Calculated properties

Compound & System & Functional & Remark & IAO atomic charge of carbon in the electronic ground state [e] \\
\hline
SiO2 on 4H-SiC(1-100) & C atom (bonded to 4 Si at 1.84 to 1.93 Å; 2.1 Å from the defect's centre; 2.9 Å into the 4H-SiC from the interface) at interstitial H (charge -1; 1.7 Å into the 4H-SiC from the interface) in a stack & HSE06 & one small model of the interface & -1.06 \\